Relaxed structures from a DFT study of interstitial O near the interface of amorphous Al2O3 on amorphous In3GaZn2O8

They can include metastable forms and reference structures, such as a clean host or a free molecule. Learned potentials proposed many of the starting structures, and made any amorphous part.

A periodic cell (Al52Ga10In30O159Zn20, charge -2), relaxed in r2SCAN:
271
Lattice="11 0 0 0 11 0 0 0 26.1985" pbc="T T T"
O 7.548 9.457 0.228
O 0.328 10.056 0.201
In 8.19 3.528 0.389
O 5.471 7.152 0.583
In 2.532 3.683 0.651
Zn 3.597 0.271 0.779
Zn 7.033 0.251 0.823
O 9.235 5.189 0.885
O 5.951 3.169 1.105
Ga 5.667 5.251 1.055
In 9.396 9.078 1.095
In 3.421 7.425 1.159
O 1.279 7.718 1.158
O 3.795 5.189 1.429
In 0.097 5.975 1.438
O 9.111 2.187 1.645
Zn 10.994 2.293 1.647
O 3.242 9.623 1.779
O 3.228 1.963 1.886
Zn 1.294 9.699 2.007
O 0.987 3.893 2.226
O 5.859 0.077 2.351
O 9.486 7.441 2.381
O 0.814 0.692 2.601
Zn 8.429 5.732 2.604
O 8.836 10.48 2.575
In 5.311 2.047 2.729
O 6.522 5.675 2.684
O 3.904 7.176 3.233
Ga 2.304 1.499 3.496
Zn 8.783 2.693 3.481
Zn 4.014 5.107 3.5
O 0.59 6.428 3.602
Ga 10.268 10.989 3.627
O 0.215 9.354 3.7
In 4.206 9.423 3.651
O 7.108 1.918 3.948
O 9.337 4.491 3.855
O 4.751 3.478 4.035
Ga 10.201 7.636 4.134
O 6.119 8.919 4.159
In 7.21 10.709 4.176
O 3.563 0.373 4.278
In 0.613 4.308 4.269
Zn 2.296 7.049 4.426
In 6.352 6.887 4.536
O 9.979 1.514 4.557
O 1.661 2.498 4.869
O 2.608 5.213 4.969
O 8.497 7.152 4.965
O 2.93 8.697 5.265
Zn 1.145 9.383 5.498
O 8.867 10.198 5.54
In 6.169 2.905 5.595
O 6.729 5.021 5.626
In 8.828 4.968 5.927
O 10.851 7.943 5.948
O 6.234 0.478 5.979
Zn 4.219 0.669 6.097
O 10.884 4.705 6.121
O 5.19 7.024 6.331
In 9.209 1.116 6.473
Zn 1.146 1.611 6.554
O 4.364 2.575 6.582
O 8.043 2.964 6.676
In 2.71 4.319 6.8
In 8.872 8.425 6.847
O 0.963 10.682 6.852
Zn 0.217 6.371 7.12
In 3.965 8.357 7.24
Zn 5.869 5.527 7.337
O 10.588 2.139 7.565
O 9.208 6.404 7.575
O 4.245 10.421 7.67
O 2.145 2.631 7.895
O 1.977 8.024 7.945
In 6.425 10.812 8.008
O 7.235 8.838 8.082
O 4.23 4.783 8.216
O 1.357 5.314 8.249
O 8.404 0.565 8.344
Ga 0.993 9.57 8.319
In 4.103 2.543 8.714
O 6.043 1.784 8.819
In 7.875 2.817 8.815
O 10.218 9.161 8.844
O 6.851 4.854 8.912
In 0.44 3.376 9.032
Zn 8.611 5.688 9.253
Zn 2.061 6.728 9.435
O 4.59 8.136 9.366
O 9.448 3.973 9.727
O 1.726 10.01 9.916
In 3.86 10.112 9.917
In 9.393 0.117 10.104
O 3.423 1.169 10.149
In 4.984 5.184 10.149
In 6.636 8.326 10.076
O 6.035 10.4 10.247
O 10.791 1.586 10.436
Ga 10.223 8.078 10.399
O 1.897 3.657 10.534
O 8.536 7.256 10.457
Zn 1.5 0.791 10.614
O 0.519 6.869 10.741
O 8.014 1.679 10.838
O 4.797 3.243 10.763
Zn 6.035 1.516 10.865
O 3.227 6.257 10.973
O 6.087 6.497 11.275
O 9.873 9.556 11.548
Ga 3.174 2.71 11.612
In 9.37 2.93 11.776
In 1.509 5.254 11.924
O 3.719 9.583 12.041
Zn 7.936 6.325 12.147
In 4.434 7.536 12.163
O 2.171 1.304 12.399
O 10.859 4.062 12.527
O 6.25 8.665 12.571
O 5.319 1.293 12.702
O 8.074 4.501 12.68
Zn 5.49 10.412 12.757
O 3.004 4.062 12.893
O 10.055 1.421 13.334
Ga 9.925 8.973 13.302
O 8.698 7.57 13.512
Ga 0.875 1.451 13.629
In 2.429 9.473 13.627
O 0.616 8.356 13.758
O 3.441 7.538 13.965
Ga 5.915 2.066 14.217
O 0.993 5.618 14.152
O 5.73 3.914 14.293
Al 7.562 4.189 14.325
Al 10.982 4.212 14.251
Zn 3.918 4.555 14.371
In 7.1 8.516 14.507
O 7.719 2.401 14.553
O 1.285 10.929 14.596
O 6.337 10.451 14.668
O 0.951 2.86 14.805
O 9.409 9.922 14.829
Al 0.768 7.091 14.986
In 9.192 1.072 15.226
O 9.508 4.449 15.246
O 7.316 5.681 15.397
O 3.08 9.393 15.708
Al 3.659 7.651 15.812
O 5.259 1.578 15.945
O 4.057 5.782 15.905
O 10.232 7.253 15.898
O 5.633 7.683 15.91
Al 8.965 6.013 16.04
Al 6.159 0.067 16.282
O 3.012 3.537 16.333
O 1.952 6.933 16.254
Al 9.762 8.962 16.307
Al 1.827 10.518 16.264
Al 5.777 5.855 16.391
Al 1.26 2.644 16.563
O 8.089 8.418 16.611
Al 2.379 5.212 16.683
O 7.846 0.376 16.795
O 10.415 2.045 16.754
O 2.092 1.128 16.882
O 0.285 9.725 16.943
Al 4.54 2.87 16.964
O 0.655 4.346 17.047
O 5.721 4.193 17.244
Al 9.779 3.63 17.302
O 5.501 9.853 17.384
Al 6.537 8.283 17.469
O 8.884 5.213 17.629
O 8.037 2.907 17.785
O 3.881 7.758 17.869
O 6.596 6.429 17.965
Al 7.252 4.461 18.125
O 2.592 10.253 18.23
Al 7.914 1.253 18.323
Al 4.093 9.411 18.338
O 2.542 5.327 18.447
O 4.204 2.037 18.462
Al 2.542 1.136 18.712
Al 0.829 9.639 18.676
O 1.434 2.595 18.765
Al 2.701 6.988 18.933
O 10.198 3.525 19.14
Al 1.08 4.402 19.052
O 6.466 0.638 19.156
O 1.314 8.021 19.164
O 6.811 8.578 19.232
O 10.137 9.124 19.277
O 9.308 0.914 19.365
O 0.026 5.794 19.438
O 0.777 0.238 19.539
Al 10.869 1.882 19.485
Al 7.182 6.846 19.687
O 7.464 4.761 19.875
Al 9.412 5.067 19.898
Al 10.639 7.469 19.907
Al 5.066 1.575 19.969
O 8.894 6.841 20.03
O 4.511 9.392 20.136
Al 6.356 10.027 20.275
Al 9.45 10.386 20.26
O 3.323 0.918 20.408
O 3.395 6.818 20.55
O 1.797 4.336 20.888
O 5.897 6.426 20.861
O 5.893 2.861 20.966
O 7.943 10.237 21.066
O 0.409 1.936 21.24
Al 6.108 4.666 21.308
Al 4.789 7.794 21.309
O 5.543 0.394 21.369
Al 0.927 0.226 21.455
O 2.044 9.847 21.527
Al 3.762 10.512 21.473
O 9.807 4.662 21.594
Al 2.902 5.52 21.627
O 0.111 7.466 21.624
O 10.384 10.435 21.732
O 6.134 8.809 21.962
Al 1.323 3.123 22.08
O 4.322 4.592 22.179
Al 6.482 1.695 22.306
Al 1.666 8.182 22.387
Al 0.062 5.779 22.506
O 3.58 8.296 22.595
O 8.143 2.306 22.674
Al 7.513 9.596 22.653
O 7.145 4.875 22.82
O 1.841 6.319 22.791
O 2.721 2.44 22.992
Al 8.795 4.134 22.959
O 0.58 4.061 23.332
O 3.948 10.935 23.277
O 0.993 0.452 23.41
Al 10.407 10.003 23.424
O 6.97 0.089 23.545
Al 4.103 3.425 23.5
O 8.935 8.907 23.456
O 5.547 2.411 23.667
O 9.739 5.899 23.729
Al 2.624 0.884 23.875
O 0.717 8.833 23.855
O 4.94 6.429 24.029
Al 6.49 5.769 24.229
Al 4.079 7.892 24.229
Al 8.548 1.553 24.255
Al 5.368 10.789 24.346
Al 9.175 7.385 24.416
O 9.805 0.329 24.553
O 9.311 3.356 24.581
O 7.479 7.128 24.836
O 5.324 9.089 24.815
Al 0.037 3.836 24.981
O 3.955 3.379 25.279
Al 0.51 0.586 25.36
O 2.758 8.023 25.363
O 2.326 0.588 25.545
O 7.42 1.778 25.616
Al 5.629 2.556 25.571
O 6.53 4.622 25.565
Al 0.97 8.404 25.629
O 5.13 0.757 25.805
O 10.213 7.781 25.767
Al 6.48 8.215 25.845
O 0.425 2.307 25.862
O 1.005 4.939 25.957

A periodic cell (Al52Ga10In30O159Zn20, charge -1, net moment 1 μB), relaxed in r2SCAN:
271
Lattice="11 0 0 0 11 0 0 0 26.1985" pbc="T T T"
O 7.534 9.443 0.241
O 0.33 10.045 0.217
In 8.204 3.521 0.373
In 2.526 3.67 0.65
O 5.471 7.139 0.61
Zn 6.982 0.236 0.783
Zn 3.594 0.252 0.776
O 9.225 5.186 0.908
O 5.944 3.166 1.112
Ga 5.662 5.233 1.061
In 9.391 9.083 1.089
In 3.421 7.41 1.172
O 1.277 7.702 1.185
O 3.785 5.177 1.442
In 0.09 5.962 1.447
O 9.124 2.195 1.646
Zn 0.006 2.271 1.648
O 3.237 9.611 1.792
O 3.227 1.948 1.887
Zn 1.286 9.687 2.02
O 0.987 3.875 2.251
O 5.858 0.074 2.355
O 9.478 7.446 2.386
O 0.819 0.676 2.627
Zn 8.413 5.745 2.604
O 8.841 10.477 2.581
In 5.306 2.045 2.724
O 6.51 5.655 2.702
O 3.897 7.157 3.265
Ga 2.314 1.494 3.496
Zn 8.776 2.71 3.459
Zn 3.97 5.085 3.497
O 0.559 6.399 3.644
Ga 10.263 10.976 3.644
O 0.211 9.34 3.729
In 4.18 9.418 3.664
O 7.107 1.933 3.947
O 9.332 4.505 3.88
O 4.704 3.455 4.045
Ga 10.184 7.638 4.131
In 7.2 10.701 4.132
O 6.09 8.928 4.192
O 3.578 0.378 4.293
In 0.585 4.278 4.289
Zn 2.275 7.043 4.443
O 9.988 1.533 4.547
In 6.3 6.886 4.52
O 1.679 2.492 4.881
O 2.559 5.198 4.985
O 8.471 7.149 4.969
O 2.895 8.707 5.275
Zn 1.113 9.38 5.539
O 8.877 10.192 5.497
In 6.144 2.918 5.581
O 6.676 5.026 5.623
In 8.767 4.99 5.916
O 6.296 0.507 5.991
O 10.844 7.899 5.96
Zn 4.261 0.662 6.095
O 10.813 4.525 6.201
O 5.171 7.029 6.339
In 9.099 1.139 6.384
Zn 1.19 1.582 6.531
O 4.352 2.57 6.601
O 8.011 2.991 6.671
In 2.759 4.263 6.784
In 8.868 8.421 6.831
O 0.854 10.71 6.88
Zn 0.192 6.322 7.117
In 3.964 8.378 7.239
O 10.568 2.388 7.361
Zn 5.853 5.543 7.35
O 9.205 6.387 7.559
O 4.267 10.437 7.661
O 2.117 2.597 7.915
O 1.974 8.05 7.939
In 6.456 10.829 8.02
O 7.273 8.87 8.09
O 4.232 4.761 8.232
O 1.389 5.319 8.206
O 8.48 0.639 8.307
Ga 0.986 9.578 8.345
In 4.108 2.539 8.739
O 6.059 1.789 8.821
In 7.862 2.847 8.817
O 6.856 4.869 8.913
O 10.213 9.171 8.855
In 0.489 3.454 9.074
Zn 8.614 5.701 9.259
Zn 2.079 6.744 9.417
O 4.609 8.154 9.352
O 9.467 3.98 9.703
O 1.748 10.014 9.924
In 3.883 10.11 9.928
In 9.405 0.107 10.099
In 6.648 8.338 10.086
O 3.462 1.163 10.161
O 10.842 1.584 10.206
In 4.986 5.186 10.166
O 6.071 10.415 10.225
O 8.545 7.265 10.449
Ga 10.233 8.08 10.406
O 1.977 3.695 10.522
Zn 1.531 0.814 10.585
O 0.522 6.853 10.701
O 8.043 1.667 10.82
O 4.829 3.242 10.774
Zn 6.051 1.5 10.876
O 3.241 6.287 10.961
O 6.094 6.512 11.269
O 9.891 9.57 11.542
Ga 3.213 2.722 11.64
In 9.342 2.955 11.774
In 1.543 5.28 11.927
O 3.733 9.595 12.05
Zn 7.939 6.35 12.148
In 4.452 7.548 12.178
O 2.154 1.334 12.369
O 10.901 4.024 12.46
O 8.06 4.509 12.627
O 6.263 8.682 12.562
O 5.316 1.306 12.704
Zn 5.481 10.421 12.806
O 3.032 4.085 12.9
O 10.056 1.414 13.28
Ga 9.929 8.996 13.303
O 8.703 7.592 13.495
Ga 0.872 1.46 13.616
In 2.432 9.475 13.631
O 0.618 8.371 13.745
O 3.444 7.536 13.965
O 0.96 5.646 14.082
Ga 5.921 2.095 14.213
Al 10.976 4.222 14.188
O 5.753 3.939 14.275
Al 7.596 4.214 14.301
Zn 3.941 4.576 14.385
O 7.733 2.414 14.511
In 7.102 8.512 14.515
O 1.296 10.949 14.589
O 6.332 10.447 14.671
O 0.941 2.881 14.776
O 9.418 9.942 14.826
Al 0.758 7.096 14.966
O 9.477 4.493 15.109
In 9.185 1.082 15.204
O 7.313 5.717 15.366
O 3.066 9.391 15.707
Al 3.654 7.651 15.821
O 5.262 1.591 15.932
O 4.063 5.789 15.921
O 10.223 7.264 15.879
O 5.629 7.695 15.915
Al 8.977 6 15.997
O 1.942 6.914 16.228
Al 6.153 0.075 16.282
O 3.009 3.542 16.323
Al 9.761 8.973 16.307
Al 1.823 10.527 16.267
Al 5.79 5.866 16.387
Al 1.248 2.653 16.533
O 8.082 8.457 16.606
O 10.403 2.058 16.718
Al 2.379 5.21 16.694
O 7.84 0.393 16.784
O 2.076 1.143 16.882
O 0.283 9.732 16.944
Al 4.543 2.88 16.96
O 0.643 4.338 17.049
O 5.735 4.196 17.228
Al 9.781 3.603 17.366
O 5.494 9.862 17.387
Al 6.539 8.296 17.471
O 8.888 5.187 17.574
O 8.04 2.898 17.811
O 3.866 7.763 17.867
O 6.612 6.434 17.959
Al 7.26 4.462 18.119
O 2.588 10.263 18.224
Al 7.914 1.24 18.329
Al 4.087 9.416 18.342
O 4.207 2.045 18.456
O 2.537 5.327 18.453
Al 2.542 1.145 18.711
Al 0.826 9.639 18.678
O 1.427 2.592 18.792
Al 2.702 6.988 18.944
Al 1.086 4.396 19.072
O 6.466 0.631 19.16
O 10.193 3.514 19.173
O 1.314 8.02 19.167
O 6.81 8.579 19.235
O 10.136 9.117 19.278
O 9.313 0.904 19.367
O 0.021 5.784 19.447
Al 10.874 1.871 19.521
O 0.775 0.228 19.559
Al 7.186 6.847 19.686
O 7.474 4.766 19.871
Al 9.413 5.064 19.936
Al 10.642 7.464 19.913
Al 5.069 1.577 19.965
O 8.897 6.838 20.038
O 4.509 9.391 20.141
Al 6.357 10.027 20.28
Al 9.454 10.376 20.266
O 3.333 0.918 20.4
O 3.396 6.814 20.558
O 1.799 4.333 20.901
O 5.9 6.426 20.863
O 5.895 2.866 20.962
O 7.945 10.23 21.072
O 0.408 1.924 21.267
Al 6.109 4.668 21.311
Al 4.788 7.793 21.314
O 5.548 0.397 21.376
Al 0.924 0.212 21.473
O 2.053 9.845 21.543
Al 3.766 10.519 21.471
O 9.811 4.653 21.619
Al 2.904 5.519 21.639
O 0.117 7.456 21.631
O 10.383 10.418 21.744
O 6.129 8.81 21.972
Al 1.33 3.117 22.091
O 4.325 4.592 22.189
Al 6.479 1.703 22.301
Al 1.671 8.174 22.398
Al 0.068 5.773 22.526
O 3.58 8.277 22.608
O 8.141 2.296 22.681
Al 7.518 9.585 22.657
O 7.147 4.867 22.824
O 1.844 6.312 22.809
O 2.726 2.427 22.997
Al 8.793 4.116 22.973
O 0.593 4.054 23.346
O 3.953 10.927 23.279
O 0.991 0.44 23.426
Al 10.402 9.981 23.434
Al 4.102 3.42 23.504
O 8.932 8.888 23.467
O 6.985 0.08 23.563
O 5.547 2.406 23.672
O 9.748 5.886 23.753
Al 2.627 0.871 23.88
O 0.718 8.82 23.87
O 4.938 6.414 24.064
Al 6.49 5.755 24.235
Al 4.073 7.877 24.242
Al 8.526 1.51 24.252
Al 5.371 10.774 24.345
Al 9.174 7.37 24.431
O 9.801 0.307 24.565
O 9.314 3.339 24.59
O 5.318 9.077 24.828
O 7.479 7.11 24.853
Al 0.039 3.819 24.985
O 3.954 3.37 25.286
Al 0.511 0.571 25.358
O 2.755 8.009 25.384
O 2.329 0.57 25.55
O 7.416 1.772 25.623
Al 5.631 2.557 25.571
O 6.53 4.603 25.569
Al 0.969 8.391 25.643
O 5.136 0.745 25.81
O 10.213 7.77 25.783
O 0.437 2.292 25.87
Al 6.473 8.195 25.853
O 0.995 4.923 25.976

A periodic cell (Al52Ga10In30O159Zn20), relaxed in r2SCAN:
271
Lattice="11 0 0 0 11 0 0 0 26.1985" pbc="T T T"
O 7.549 9.468 0.246
O 0.335 10.078 0.213
In 8.23 3.506 0.394
In 2.541 3.732 0.619
O 5.536 7.158 0.607
Zn 3.577 0.33 0.744
Zn 6.925 0.237 0.771
O 9.238 5.174 0.953
Ga 5.716 5.26 1.032
O 5.962 3.17 1.139
In 3.465 7.444 1.099
In 9.408 9.117 1.084
O 1.318 7.741 1.153
O 3.839 5.208 1.399
In 0.094 6.032 1.395
Zn 0.041 2.375 1.629
O 9.17 2.202 1.68
O 3.267 9.669 1.715
O 3.272 2.026 1.873
Zn 1.332 9.703 1.987
O 1.03 3.95 2.243
O 5.87 0.068 2.4
O 9.477 7.473 2.383
O 0.867 0.764 2.604
O 8.893 10.49 2.616
O 6.543 5.622 2.712
Zn 8.47 5.718 2.664
In 5.309 2.074 2.774
O 3.986 7.237 3.156
Zn 4.095 5.155 3.405
Ga 2.352 1.556 3.463
Zn 8.866 2.684 3.507
In 4.331 9.495 3.508
Ga 10.353 0.044 3.592
O 0.61 6.505 3.595
O 0.273 9.399 3.686
O 7.149 1.939 3.912
O 9.42 4.481 3.94
Ga 10.212 7.7 4.109
In 7.29 10.693 4.146
O 3.664 0.459 4.205
O 4.696 3.499 4.167
In 0.643 4.434 4.274
Zn 2.366 7.144 4.298
O 6.157 8.932 4.255
In 6.402 6.866 4.504
O 10.035 1.496 4.632
O 2.647 5.298 4.833
O 1.779 2.6 4.868
O 8.523 7.109 4.962
O 3.032 8.799 5.137
Zn 1.212 9.378 5.479
In 6.289 2.845 5.599
O 6.812 4.952 5.63
O 8.868 10.152 5.585
O 10.828 7.997 5.914
Zn 4.331 0.525 6.011
O 6.376 0.502 5.994
In 8.897 4.917 5.99
In 3.127 3.926 6.229
O 0.011 4.715 6.241
O 5.177 6.876 6.227
In 9.161 1.027 6.507
Zn 1.1 1.69 6.483
O 4.492 2.384 6.609
O 8.091 2.92 6.748
In 8.847 8.368 6.809
O 1.058 10.75 6.81
Zn 0.203 6.408 7.067
In 4.12 8.36 7.051
Zn 5.883 5.436 7.3
O 10.57 2.041 7.55
O 1.984 8.283 7.507
O 9.236 6.357 7.609
O 4.333 10.373 7.609
O 2.1 2.86 7.755
O 7.12 8.737 7.937
In 6.455 10.794 8.022
O 4.195 4.689 8.071
O 1.694 6.982 8.15
Ga 0.88 9.69 8.269
O 8.381 0.55 8.438
In 3.987 2.526 8.698
O 10.194 9.11 8.788
O 5.954 1.73 8.938
In 7.792 2.785 8.86
O 6.816 4.814 8.926
In 0.375 3.016 9.144
O 4.394 8.04 9.213
Zn 8.613 5.591 9.271
O 9.438 3.858 9.762
In 6.559 8.152 9.884
O 1.796 9.625 9.88
In 3.967 10.088 9.864
O 3.253 1.039 9.972
In 4.786 5.229 10.033
Zn 2.234 7.551 9.983
O 6.099 10.197 10.198
In 9.223 0.109 10.274
O 10.881 1.296 10.37
O 1.796 3.777 10.442
O 8.498 7.209 10.404
Ga 10.149 8.071 10.369
Zn 1.529 0.437 10.719
O 4.591 3.265 10.72
O 0.501 6.971 10.836
Zn 5.933 1.679 10.935
O 7.937 1.711 10.922
O 3.209 6.314 11.109
O 6.016 6.492 11.147
O 9.823 9.528 11.55
Ga 2.979 2.813 11.598
In 9.207 2.993 11.913
In 1.402 5.335 11.927
O 3.737 9.517 12.002
Zn 7.861 6.418 12.157
O 2.122 1.335 12.341
In 4.514 7.462 12.331
O 10.829 4.011 12.511
O 5.309 1.228 12.688
O 7.958 4.573 12.663
O 6.261 8.566 12.698
Zn 5.532 10.343 12.768
O 2.889 4.117 12.891
O 10.015 1.388 13.297
Ga 9.925 8.958 13.323
O 8.705 7.562 13.525
Ga 0.835 1.448 13.614
In 2.463 9.456 13.647
O 0.622 8.381 13.768
O 3.4 7.529 14.02
O 0.905 5.658 14.104
Ga 5.892 2.03 14.21
Al 10.955 4.217 14.242
O 5.665 3.879 14.261
Al 7.489 4.213 14.321
Zn 3.837 4.476 14.415
O 7.705 2.413 14.459
In 7.141 8.536 14.598
O 1.319 10.946 14.563
O 6.343 10.481 14.67
O 0.93 2.861 14.777
O 9.393 9.921 14.838
Al 0.739 7.106 14.996
In 9.15 1.078 15.222
O 9.453 4.458 15.168
O 7.272 5.695 15.388
O 3.075 9.401 15.72
O 5.243 1.582 15.939
O 4.037 5.784 15.917
O 10.196 7.264 15.899
Al 3.638 7.652 15.865
O 5.615 7.694 15.942
Al 8.95 5.992 16.006
Al 6.138 0.073 16.297
O 3.003 3.542 16.295
O 1.921 6.923 16.258
Al 9.754 8.973 16.337
Al 1.822 10.532 16.261
Al 5.751 5.87 16.413
Al 1.229 2.646 16.546
O 8.068 8.463 16.64
O 10.387 2.057 16.721
Al 2.36 5.213 16.697
O 7.825 0.4 16.792
O 2.073 1.143 16.872
O 0.284 9.737 16.933
Al 4.53 2.879 16.963
O 0.637 4.345 17.021
O 5.715 4.197 17.238
Al 9.759 3.619 17.337
O 5.486 9.861 17.397
Al 6.517 8.29 17.499
O 8.871 5.205 17.595
O 8.023 2.91 17.795
O 3.855 7.767 17.872
O 6.59 6.432 17.979
Al 7.243 4.471 18.128
O 2.581 10.268 18.223
Al 7.9 1.257 18.335
Al 4.077 9.422 18.351
O 4.189 2.048 18.457
O 2.53 5.322 18.451
Al 2.529 1.145 18.71
Al 0.823 9.645 18.672
O 1.415 2.6 18.761
Al 2.687 6.986 18.945
Al 1.077 4.401 19.073
O 6.452 0.642 19.16
O 10.186 3.526 19.153
O 1.308 8.028 19.167
O 6.801 8.581 19.251
O 10.127 9.126 19.26
O 9.303 0.915 19.361
O 0.02 5.793 19.441
O 0.771 0.241 19.539
Al 10.861 1.883 19.502
Al 7.185 6.849 19.701
O 7.468 4.769 19.879
Al 9.409 5.072 19.924
Al 10.636 7.473 19.909
Al 5.053 1.584 19.968
O 8.896 6.846 20.037
O 4.505 9.399 20.141
Al 6.351 10.036 20.288
Al 9.446 10.384 20.255
O 3.319 0.921 20.404
O 3.401 6.817 20.548
O 1.805 4.338 20.888
O 5.902 6.433 20.875
O 5.885 2.873 20.961
O 7.942 10.247 21.07
O 0.409 1.937 21.246
Al 6.107 4.675 21.314
Al 4.793 7.804 21.3
Al 0.924 0.225 21.448
O 5.539 0.405 21.38
O 2.046 9.853 21.535
Al 3.76 10.518 21.476
O 9.807 4.666 21.612
Al 2.909 5.524 21.632
O 0.114 7.467 21.625
O 10.384 10.431 21.726
O 6.133 8.825 21.972
Al 1.334 3.122 22.077
O 4.329 4.604 22.194
Al 6.479 1.713 22.292
Al 1.669 8.182 22.386
Al 0.073 5.781 22.513
O 3.588 8.296 22.587
O 8.143 2.302 22.671
Al 7.526 9.596 22.655
O 7.152 4.869 22.823
O 1.849 6.325 22.794
O 2.73 2.436 22.986
Al 8.79 4.105 22.956
O 0.598 4.063 23.326
O 3.946 10.932 23.286
O 0.979 0.451 23.412
Al 10.417 10.014 23.421
Al 4.11 3.422 23.497
O 8.946 8.911 23.468
O 6.998 0.099 23.563
O 5.554 2.407 23.673
O 9.784 5.898 23.765
Al 2.614 0.882 23.862
O 0.719 8.836 23.859
O 4.963 6.438 24.075
Al 8.512 1.512 24.245
Al 6.511 5.764 24.232
Al 4.102 7.907 24.212
Al 5.377 10.801 24.335
Al 9.207 7.389 24.42
O 9.801 0.328 24.563
O 9.305 3.359 24.585
O 7.512 7.116 24.842
O 5.347 9.1 24.816
Al 0.029 3.863 24.962
O 3.971 3.392 25.279
O 2.777 8.044 25.345
Al 0.497 0.614 25.355
O 2.313 0.623 25.536
O 7.424 1.782 25.636
Al 5.648 2.588 25.578
O 6.549 4.597 25.567
Al 0.988 8.424 25.622
O 5.151 0.763 25.814
O 10.234 7.78 25.793
Al 6.511 8.213 25.828
O 0.429 2.339 25.857
O 0.998 4.965 25.949
